Task: estimate the DFT-PBEsol result for trigonal Lu₅YO₉ (P3m1).
Answer: long-wavelength refractive index (mean over directions) 2.147 and birefringence (extraordinary less ordinary index) -0.037

Q: What does DFT-PBEsol give for rhombohedral ordered Sr₂NCl₀.₅I₀.₅ (R-3m)?
A: The long-wavelength refractive index (mean over directions) is 2.302.

Task: estimate the DFT-PBEsol result for monoclinic ordered Mg₀.₅Hg₀.₅S (Cm).
Answer: long-wavelength refractive index (mean over directions) 2.710

Q: What does DFT-PBEsol give for CdAs2 (P43212) (remark: doubtful)?
A: The long-wavelength refractive index (mean over directions) is 3.598.